Calculated properties

* pristine copper (111) substrate, surface Cu atom (bonded to H and 9 Cu, and to Si of the adsorbate; 0.1 Å above the adsorbate-free surface's top heavy atom) beside reacted SiH3(NiPr2) (split into C6H16NSi (on Cu) and H (on Cu)), at a coverage of 1.14/nm²: RPBE ΔSCF on r²SCAN+rVV10 geometries (remark: its lab check passed, but had no case like this; other products may be lower) Cu 2p3/2 core-electron binding energy (CEBE) from EF on a scale anchored to one measured line 933.14 eV, EB(Cu 2p3/2) − EB(substrate Cu 2p3/2) 0.33 eV